First-principles data

A sheet of CaTlSCl (two layers, parallel, Tl over Ca) was studied in HSE06 hybrid DFT (remark: doubtful), where its E_vac − E_CBM equals 6.00 eV.
A free-standing 2D crystal of silicon disulfide (parallel-stacked bilayer, S on top of S) was studied in r2SCAN+D4, where its E_vac − E_CBM equals 5.00 eV.
Within r2SCAN+D3(BJ), a sheet of Po2Bi2S (two layers, parallel, Po over Bi) is found to have an E_vac − E_CBM of 4.31 eV.
Within HSE12s, a free-standing 2D crystal of Te2Se (bilayer, one layer rotated by 180°, Te directly above Se) (remark: doubtful) is found to have an E_vac − E_CBM of 5.30 eV.
Within HSE12s, a free-standing 2D crystal of Sb2S2Te (parallel-stacked bilayer, S on top of S) is found to have an E_vac − E_CBM of 4.75 eV.
A free-standing 2D crystal of NbS2H was studied in r2SCAN+D3(BJ), where its E_vac − E_CBM equals 4.33 eV.
Within rVV10, a sheet of GaAlSeS (two layers, parallel, Se over Se) (remark: doubtful) is found to have an E_vac − E_CBM of 3.60 eV.
A free-standing 2D crystal of boron monoselenide (double layer, 180° relative rotation, Se facing a hollow of the other layer) was studied in MS-B86bl, where its E_vac − E_CBM equals 2.75 eV.
Within rVV10, a free-standing 2D crystal of PbZnSeTe (parallel-stacked bilayer, Se on top of Zn) (remark: doubtful) is found to have an E_vac − E_CBM of 4.58 eV.
Within HSE06+D3, a sheet of MgSnSi2O6 (two layers, parallel, Sn over Mg) (remark: doubtful) is found to have an E_vac − E_CBM of 0.72 eV.
A free-standing 2D crystal of ordered Sn0.5Ge0.5Te (parallel-stacked bilayer, Sn on top of Te) was studied in mTASK (remark: doubtful), where its E_vac − E_CBM equals 4.51 eV.
Within rev-vdW-DF2, a free-standing 2D crystal of LaFI2 is found to have an E_vac − E_CBM of 3.96 eV.
A free-standing 2D crystal of GaTeSiAs (parallel-stacked bilayer, Te on top of Si) was studied in PBEsol+D3(BJ) (remark: doubtful), where its E_vac − E_CBM equals 4.65 eV.
Within SCAN, a free-standing 2D crystal of ordered AgBr0.5I0.5 (double layer, 180° relative rotation, I facing a hollow of the other layer) (remark: doubtful) is found to have an E_vac − E_CBM of 4.76 eV.
Within r2SCAN+D3(BJ), a free-standing 2D crystal of Sb2SSe2 (bilayer, one layer rotated by 180°, Se directly above S) is found to have an E_vac − E_CBM of 4.80 eV.
Within PBEsol+D3(BJ), a free-standing 2D crystal of gallium selenide (two monolayers stacked with a 180° twist, selenium above deeper-lying selenium) is found to have an E_vac − E_CBM of 3.87 eV.
Within DFT-LDA, a sheet of HfSSe (two layers, turned 180°, Se over S) (remark: doubtful) is found to have an E_vac − E_CBM of 5.34 eV.
Within HSE06+D3, a sheet of NiO2 (two layers, turned 180°, O over O) is found to have an E_vac − E_CBM of 6.78 eV.
A free-standing 2D crystal of scandium(III) selenide (two monolayers stacked with a 180° twist, selenium above deeper-lying selenium) was studied in r2SCAN meta-GGA, where its E_vac − E_CBM equals 4.85 eV.
Within HSE06+D3, a free-standing 2D crystal of SrH2S2 (parallel-stacked bilayer, H on top of Sr) is found to have an E_vac − E_CBM of 1.11 eV.
A free-standing 2D crystal of Po3Bi2 (parallel-stacked bilayer, Po on top of Po) was studied in rev-vdW-DF2, where its E_vac − E_CBM equals 4.69 eV.
A free-standing 2D crystal of SnAt2 was studied in LDA+SOC, where its E_vac − E_CBM equals 4.17 eV.
Within r2SCAN+D3(BJ), a free-standing 2D crystal of silicon phosphide (parallel-stacked bilayer, P on top of P) is found to have an E_vac − E_CBM of 4.54 eV.
A free-standing 2D crystal of ordered In0.5Ga0.5Se was studied in HSE06+D3(BJ) (remark: doubtful), where its E_vac − E_CBM equals 3.86 eV.
Within r2SCAN+rVV10, a free-standing 2D crystal of Te2As2S (bilayer, one layer rotated by 180°, Te directly above S) is found to have an E_vac − E_CBM of 3.94 eV.
Within DFT-LDA, a free-standing 2D crystal of VSe2H (parallel-stacked bilayer, Se on top of Se) is found to have an E_vac − E_CBM of 4.58 eV.
A free-standing 2D crystal of chromium sulfide chloride (parallel-stacked bilayer, Cl on top of Cl) was studied in rVV10 (remark: doubtful), where its E_vac − E_CBM equals 5.44 eV.
Within rVV10, a free-standing 2D crystal of CaMgSbI is found to have an E_vac − E_CBM of 3.72 eV.
Within rev-vdW-DF2, a free-standing 2D crystal of Pb2Bi2S5 (two monolayers stacked with a 180° twist, sulfur above deeper-lying sulfur) is found to have an E_vac − E_CBM of 5.49 eV.
A free-standing 2D crystal of germanium phosphide (parallel-stacked bilayer, P on top of Ge) was studied in r2SCAN+D3(BJ), where its E_vac − E_CBM equals 4.63 eV.
A free-standing 2D crystal of zinc metastannate (two monolayers stacked with a 180° twist, oxygen above deeper-lying oxygen) was studied in HSE12s (remark: doubtful), where its E_vac − E_CBM equals 6.08 eV.
A free-standing 2D crystal of PbAt2 was studied in DFT (PBEsol), where its E_vac − E_CBM equals 3.92 eV.